{"compound": "vapor-phase conversion of ReF6 and Al(CH3)3 into Re(CH3)F5 and Al(CH3)2F by exchange of ligands", "method": "ωB97X-D3(BJ)", "activation entropy at 298 K and 1 bar (from separated reactants, doublet path) [J/(mol K)]": -176.3, "zero-point contribution to the activation enthalpy (from separated reactants, doublet path) [kJ/mol]": 9.8}
{"compound": "gas-phase reaction Al(CH3)3 + SiH3NHSiH3 → Al(N(SiH3)2)(CH3)2 + CH4", "system": "second reactant: a molecular model of an imide bridge; surface modeled: silicon nitride", "method": "ωB97X-D3(BJ)", "activation entropy at 298 K and 1 bar (from separated reactants, singlet path) [J/(mol K)]": -196.2, "zero-point contribution to the activation enthalpy (from separated reactants, singlet path) [kJ/mol]": -0.4}
{"compound": "reaction of AlH(CH3)2 with SiHCl3 to form Al(SiCl3)(CH3)2 and H2 in the gas phase", "method": "ωB97X-D3(BJ)", "activation entropy at 298 K and 1 bar (from separated reactants, singlet path) [J/(mol K)]": -167.2, "zero-point contribution to the activation enthalpy (from separated reactants, singlet path) [kJ/mol]": 1.6}
{"compound": "the gas-phase reaction Zr(N(CH3)2)4 + cyclo[CH2SiH2CH2SiH2] → Zr(CH2SiH2CH2SiH2N(CH3)2)(N(CH3)2)3", "system": "second reactant: a molecular model of a carbosilane ring of two Si; surface modeled: a low-k organosilicate", "method": "ωB97X-D3(BJ)", "remark": "another of the model's groups binds in the highest saddle, which may lie too low", "activation entropy at 298 K and 1 bar (from separated reactants, singlet path) [J/(mol K)]": -229.5, "zero-point contribution to the activation enthalpy (from separated reactants, singlet path) [kJ/mol]": 14.8}
{"compound": "the gas-phase abstraction ZrCl4 + H → ZrCl3 + HCl", "method": "ωB97X-D3(BJ)", "activation entropy at 298 K and 1 bar (from separated reactants, doublet path) [J/(mol K)]": -71.7, "zero-point contribution to the activation enthalpy (from separated reactants, doublet path) [kJ/mol]": 12.6}
{"compound": "the gas-phase ligand exchange NbCl5 + SiH3N(CH3)2 → Nb(N(CH3)2)Cl4 + SiH3Cl", "method": "ωB97X-D3(BJ)", "activation entropy at 298 K and 1 bar (from separated reactants, singlet path) [J/(mol K)]": -204.6, "zero-point contribution to the activation enthalpy (from separated reactants, singlet path) [kJ/mol]": 9.6}
{"compound": "gas-phase reaction SiCl(CH3)3 + Si(OH)(OSiH3)3 → Si(CH3)3(OSi(OSiH3)3) + HCl", "system": "second reactant: a molecular model of a lone silanol; surface modeled: silica", "method": "ωB97X-D3(BJ)", "activation entropy at 298 K and 1 bar (from separated reactants, singlet path) [J/(mol K)]": -205.8, "zero-point contribution to the activation enthalpy (from separated reactants, singlet path) [kJ/mol]": 5.9}
{"compound": "gas-phase reaction Ru(chd)(CO)2 + Si(NH2)(OSiH3)3 → RuH(NHSi(OSiH3)3)(chd)(CO)2", "system": "second reactant: a molecular model of an amino group on oxide; surface modeled: silicon oxynitride; chd: 1,3-cyclohexadiene", "method": "ωB97X-D3(BJ)", "activation entropy at 298 K and 1 bar (from separated reactants, singlet path) [J/(mol K)]": -221.7, "zero-point contribution to the activation enthalpy (from separated reactants, singlet path) [kJ/mol]": -5.7}
{"compound": "the gas-phase oxidative addition Ir(C2H4)Cp + CH3OH → IrH(C2H4)(CH3O)Cp", "method": "ωB97X-D3(BJ)", "activation entropy at 298 K and 1 bar (from separated reactants, singlet path) [J/(mol K)]": -178.6, "zero-point contribution to the activation enthalpy (from separated reactants, singlet path) [kJ/mol]": -0.9}
{"compound": "gas-phase reaction HCl + Si(OCH3)(OSiH3)3 → Si(OH)(OSiH3)3 + CH3Cl", "system": "second reactant: a molecular model of a methoxy group; surface modeled: silica", "method": "ωB97X-D3(BJ)", "activation entropy at 298 K and 1 bar (from separated reactants, singlet path) [J/(mol K)]": -157.1, "zero-point contribution to the activation enthalpy (from separated reactants, singlet path) [kJ/mol]": 5.8}
{"compound": "the gas-phase oxidative addition Rh(CH2CHCH2)(CO)2 + SiH2Cl2 → RhH(CH2CHCH2)(SiHCl2)(CO)2", "method": "ωB97X-D3(BJ)", "activation entropy at 298 K and 1 bar (from separated reactants, singlet path) [J/(mol K)]": -186.9, "zero-point contribution to the activation enthalpy (from separated reactants, singlet path) [kJ/mol]": 3.7}
{"compound": "vapor-phase conversion of MoF6 and SiH2Cl2 into MoHF5 and SiHCl2F by exchange of ligands", "method": "ωB97X-D3(BJ)", "activation entropy at 298 K and 1 bar (from separated reactants, singlet path) [J/(mol K)]": -168.9, "zero-point contribution to the activation enthalpy (from separated reactants, singlet path) [kJ/mol]": 7.6}
{"compound": "the gas-phase silylation Rh(CH2CHCH2)3 + SiH2Cl2 → Rh(CH2CHCH2)2(SiHCl2) + CH3CHCH2", "method": "ωB97X-D3(BJ)", "activation entropy at 298 K and 1 bar (from separated reactants, singlet path) [J/(mol K)]": -172.3, "zero-point contribution to the activation enthalpy (from separated reactants, singlet path) [kJ/mol]": 0.4}
{"compound": "the gas-phase abstraction Ir(EtCp)(cod) + H → Ir(cyclo[CH2CH2CHCHCH2CHCHCH])(EtCp) + H2", "system": "cod: 1,5-cyclooctadiene", "method": "ωB97X-D3(BJ)", "activation entropy at 298 K and 1 bar (from separated reactants, doublet path) [J/(mol K)]": -95.8, "zero-point contribution to the activation enthalpy (from separated reactants, doublet path) [kJ/mol]": -6.6}
{"compound": "the gas-phase oxidative addition Rh(acac) + N2H4 → Rh(acac)(NH2)2", "system": "acac: acetylacetonate", "method": "ωB97X-D3(BJ)", "remark": "a ground state's spin is unsure", "activation entropy at 298 K and 1 bar (from separated reactants, triplet path) [J/(mol K)]": -162.4, "zero-point contribution to the activation enthalpy (from separated reactants, triplet path) [kJ/mol]": -4.1}
{"compound": "the gas-phase insertion TiCl4 + SiCl2 → Ti(SiCl3)Cl3", "method": "ωB97X-D3(BJ)", "activation entropy at 298 K and 1 bar (from separated reactants, singlet path) [J/(mol K)]": -146.5, "zero-point contribution to the activation enthalpy (from separated reactants, singlet path) [kJ/mol]": 1.5}
{"compound": "the gas-phase reaction SiCl3(CH2CH2CH3) + SiH3NHSiH3 → SiCl2(N(SiH3)2)(CH2CH2CH3) + HCl", "system": "second reactant: a molecular model of an imide bridge; surface modeled: silicon nitride", "method": "ωB97X-D3(BJ)", "activation entropy at 298 K and 1 bar (from separated reactants, singlet path) [J/(mol K)]": -212.4, "zero-point contribution to the activation enthalpy (from separated reactants, singlet path) [kJ/mol]": 5.3}
{"compound": "reaction of Pt(CH2CHCH2)2 with CH3OH to form Pt(CH2CHCH2)(CH3O) and CH3CHCH2 in the gas phase", "method": "ωB97X-D3(BJ)", "activation entropy at 298 K and 1 bar (from separated reactants, singlet path) [J/(mol K)]": -155.0, "zero-point contribution to the activation enthalpy (from separated reactants, singlet path) [kJ/mol]": -7.9}
{"compound": "the gas-phase ligand exchange HfF4 + Si2H6 → HfHF3 + SiH3SiH2F", "method": "ωB97X-D3(BJ)", "activation entropy at 298 K and 1 bar (from separated reactants, singlet path) [J/(mol K)]": -157.4, "zero-point contribution to the activation enthalpy (from separated reactants, singlet path) [kJ/mol]": 7.3}
{"compound": "reaction of TiI4 with SiH2Cl2 to form Ti(SiHCl2)I3 and HI in the gas phase", "method": "ωB97X-D3(BJ)", "activation entropy at 298 K and 1 bar (from separated reactants, singlet path) [J/(mol K)]": -142.6, "zero-point contribution to the activation enthalpy (from separated reactants, singlet path) [kJ/mol]": -6.0}
{"compound": "homogeneous gas reaction WOCl4 + HCl → W(OH)Cl5 (addition route)", "method": "ωB97X-D3(BJ)", "activation entropy at 298 K and 1 bar (from separated reactants, singlet path) [J/(mol K)]": -142.8, "zero-point contribution to the activation enthalpy (from separated reactants, singlet path) [kJ/mol]": -0.6}
{"compound": "reaction of NbBr5 with HCOOH to form Nb(HCOO)Br4 and HBr in the gas phase", "method": "ωB97X-D3(BJ)", "activation entropy at 298 K and 1 bar (from separated reactants, singlet path) [J/(mol K)]": -154.1, "zero-point contribution to the activation enthalpy (from separated reactants, singlet path) [kJ/mol]": -9.5}
{"compound": "gas-phase ligand exchange Ti(N(CH3)2)4 + Si2H6 → TiH(N(CH3)2)3 + CH3N(CH3)SiH2SiH3", "method": "ωB97X-D3(BJ)", "activation entropy at 298 K and 1 bar (from separated reactants, singlet path) [J/(mol K)]": -195.0, "zero-point contribution to the activation enthalpy (from separated reactants, singlet path) [kJ/mol]": 11.7}
{"compound": "homogeneous gas reaction OsO4 + HCl → OsO3(OH)Cl (addition route)", "method": "ωB97X-D3(BJ)", "activation entropy at 298 K and 1 bar (from separated reactants, singlet path) [J/(mol K)]": -129.2, "zero-point contribution to the activation enthalpy (from separated reactants, singlet path) [kJ/mol]": 1.0}